DFT results

Al1 N2 Si1 Zr4 [P-6m2, #187] by r2SCAN meta-GGA => formation energy -1.23 eV per atom
Al2 In3 N2 P3 [R3m, #160] by DFT-LDA (remark: doubtful: it includes the strain energy of another functional's geometry) => formation energy -0.32 eV per atom
ordered Mg₀.₂₅Cd₀.₇₅Te [I-42m, #121] by AM05 => formation energy -0.46 eV per atom
Cd2 Pd6 Pt3 Tl1 [C2/m, #12] by SOGGA => formation energy -0.19 eV per atom
Ba2YS3 [P-3m1] by TPSS (remark: doubtful: it includes the strain energy of another functional's geometry) => formation energy -2.15 eV per atom
Au1 Ba1 Ge1 [P6₃/mmc, #194] by OFR2 (remark: doubtful: it includes the strain energy of another functional's geometry) => formation energy -0.69 eV per atom
ordered CoAlSi₀.₇₅Ge₀.₂₅ [I4mm, #107] by DFT (PBEsol) => formation energy -0.48 eV per atom
Ag3 Cd1 Pt6 [Pm, #6] by DFT (PBEsol) => formation energy -0.07 eV per atom
Cd1 K1 O2 Rb1 [I4mm, #107] by DFT (PBEsol) => formation energy -1.11 eV per atom
Ni2Al [Cmc21] by DFT (PBEsol) => formation energy -0.34 eV per atom
Ca2 H4 Pd1 [I4/mmm, #139] by HSE06 hybrid DFT => formation energy -0.63 eV per atom
Al1 Bi2 Ga2 Sb5 [R3m, #160] by DFT (PBEsol) => formation energy 0.09 eV per atom
As3 B4 In3 P4 [R3m, #160] by rev-vdW-DF2 (remark: doubtful: it includes the strain energy of another functional's geometry) => formation energy -0.08 eV per atom
Cd1 Cs1 Li1 Se2 [I-4m2, #119] by DFT-LDA (remark: doubtful: it includes the strain energy of another functional's geometry) => formation energy -1.06 eV per atom
SrLuCuSe3 [Cmcm] by PET-OMAD-S (machine-learned potential) => formation energy -1.47 eV per atom
Mg6LaSc [P4/mmm] by DFT (PBEsol) => formation energy -0.06 eV per atom